DFT (r2SCAN) run on Sc₂RuCo (P4/mmm, no. 123) (remark: doubtful) finished: mean magnitude of the group velocity on the Fermi surface = 5.113 10⁵ m/s
r2SCAN+rVV10 run on Ti₃GeN (Cmcm, no. 63), neutral missing titanium atom (V_Ti) (15-fold site), 30-atom cell, from the pure elements finished: energy of formation = 3.42 eV
DFT (PBEsol) run on BaZnBiSb(100) (I4/mmm, no. 139), 11.3 Å film finished: surface energy σ = 0.62 J m-2
hybrid DFT (HSE06) run on KRhSe₂ (P3̄m1, no. 164) finished: formation energy = -0.93 eV/atom
DFT (LDA) run on Cu₉Al₂In (Immm, no. 71) (remark: doubtful: it includes the strain energy of another functional's geometry) finished: mixing energy relative to Cu₃Al and Cu₃In in the Fm3̄m structure = 1.630 meV atom⁻¹
hybrid DFT (HSE06) run on KLiZnTe₂ (C2/m, no. 12) finished: calculated energy band gap = 2.38 eV
DFT (PBEsol) run on TaAl (P6₃/mmc, no. 194), neutral missing tantalum atom (V_Ta), 36-atom cell finished: mean density of states in a window of roughly ±0.4 eV centred on EF = 0.607 states/eV per atom
DFT (r2SCAN) run on YInAl6N8 (Pm), neutral Al vacancy (site 2 of 6), 32-atom cell, from the pure elements finished: energy of formation = 8.43 eV